Calculated properties

Formula	Case	Theory	Remark	κL reduction at 300 K [%]	Increase in thermal resistivity at 300 K [m K/kW]
4H-SiC	Fe in an interstitial position, 4H polytype, charge -2, no free-carrier scattering, 1e20 defects/cm³, averaged over directions	PBEsol (partly with r2SCAN force constants) + T-matrix and Boltzmann transport	the same calculation in r2SCAN missed its lab check on dopants that give free carriers; the defect's scattering is probably a little low; from a small supercell, whose images affect the defect strongly	56	3.1
wurtzite AlN	Cl in an interstitial position, charge +1, no free-carrier scattering, 1e20 defects/cm³, averaged over directions	PBEsol (partly with r2SCAN force constants) + T-matrix and Boltzmann transport	the same calculation in r2SCAN missed its lab check on dopants that give free carriers; the defect's scattering is probably a little low	60	4.7